First-principles data

crystal	space group	system	theory	remark	result
Au₄Ag	#12	-	GGA-PBEsol	-	electronic density of states near the Fermi level (within about 0.2 eV) 0.276 states/eV per atom
ordered AlTe₀.₅Se₀.₅	#160	freestanding sheet, 2L	PBE+D3(BJ)	-	energy of cleavage 0.3 J/m2
tetragonal lead(II) oxide	-	freestanding sheet, 1 monolayer	SevenNet-l3i5 (machine-learned potential)	doubtful: it includes the strain energy of another functional's geometry	E_f -1.1 eV atom⁻¹
BiSbSTe₂	#160	-	LDA (VWN)	-	directionally averaged hole effective mass (harmonic mean) 0.156 m0